Computed values

Formula; System; Method; Remark; Result
OH-terminated amorphous Ta2O5 (4.7 groups/nm²) with Mo(CO)5* from Mo(CO)6 adsorption (CO given off as the byproduct); H2 adsorbed, 1.27 nm² surface unit cell; r2SCAN+rVV10; "not checked against measurements; one patch of a glass that a learned potential made; the slab has a lower form"; molecular E_ads, negative for exothermic adsorption -0.12 eV
reaction Ru(dmpd)* + O* → Ru* + CH3C(CH2)CHC(CH3)CH2O* on Ru(0001); dmpd: 2,4-dimethylpentadienyl; optB88-vdW//rev-vdW-DF2; "the same calculation in rev-vdW-DF2 missed its lab check; the saddle is only one stage's, and another may be higher; DFT didn't follow the whole path; the saddle is mainly another motion than the bond's breaking"; barrier height from the separately adsorbed reactants 2.40 eV